Computed values

When the GeC(11-20) surface [R-3m, rhombohedral] (9.8 Å thick film) is calculated with PW91 (remark: doubtful: it includes the strain energy of another functional's geometry), the surface energy is 1.31 J/m2. We ran DFT-r2SCAN on the (110) surface plane of NbAs2 (niobium arsenide) [I4/mmm, tetragonal] (4.8 Å thick film) (remark: doubtful: it includes the strain energy of another functional's geometry) and found that its surface energy is 0.82 J/m2. We ran PET-OMAD-S+D3(BJ) (machine-learned potential) on the (110) surface of rutile TiO2 [P42/mnm] (6.6 Å film) and found that its surface energy is 0.83 J/m2. Experimentally, TiO2 (rutile, P42/mnm) has a mean surface energy of 2.2 J/m² (calorimetry). We ran AM05 on the In5Sb4Bi(100) surface [Imm2, orthorhombic] (9.3 Å thick film) (remark: doubtful: it includes the strain energy of another functional's geometry) and found that its surface energy is 0.38 J/m2. We ran EAM (force field) on the (010) surface plane of Cu3Al intermetallic [P21/m, monoclinic] (4.0 Å thick film) and found that its surface energy is 1.52 J/m2. We ran DFT-PBEsol on the Cd2SSe(11-20) surface [R-3m, rhombohedral] (7.8 Å thick film) and found that its surface energy is 0.57 J/m2. We ran DFT-PBEsol on the In2GaN2As(010) surface [Imm2, orthorhombic] (3.7 Å thick film) and found that its surface energy is 0.61 J/m2. We ran EAM (force field) on the (010) surface plane of W3Mo intermetallic [P21/m, monoclinic] (8.9 Å thick film) and found that its surface energy is 2.46 J/m2. When the rocksalt SiC(001) surface (16.2 Å thick film) is calculated with DFT-r2SCAN (remark: doubtful: it includes the strain energy of another functional's geometry), the surface energy is 1.45 J/m2. Experimentally, SiC (phase not stated) has a mean surface energy of 2.8 J/m² (ceramic). We ran EAM (force field) on the hcp Ni(0001) surface (4.0 Å thick film) and found that its surface energy is 1.75 J/m2. In experiments on Ni (Fm-3m), the mean surface energy is 1.9 J/m² (solid-vapour, near melting point). We ran DFT-r2SCAN on the CaGeSi(11-20) surface [R3m, rhombohedral] (3.9 Å thick film) and found that its surface energy is 0.86 J/m2. We ran DFT (LDA) on the (0001) surface of corundum-type In2O3 [R-3c] (7.3 Å film) and found that its surface energy is 1.37 J/m2. When the (010) surface plane of ZnTiMoO6 (zinc titanium molybdenum oxide) [Cm, monoclinic] (5.5 Å thick film) is calculated with DFT-PBE (remark: doubtful: it includes the strain energy of another functional's geometry), the surface energy is 0.48 J/m2. We ran DFT-PBE on the (11-20) surface of WSiC2 [P3m1] (6.2 Å film) (remark: doubtful: it includes the strain energy of another functional's geometry) and found that its surface energy is 1.96 J/m2. We ran DFT-r2SCAN on the (101) surface plane of BaCu2As2 (barium copper arsenide) [I4/mmm, tetragonal] (11.8 Å thick film) and found that its surface energy is 0.67 J/m2. We ran DFT-PBE on the (100) surface of Ag [C2/m] (5.9 Å film) and found that its surface energy is 0.90 J/m2. As measured, Ag (Fm-3m) has a mean surface energy of 1.12 J/m² (polycrystal).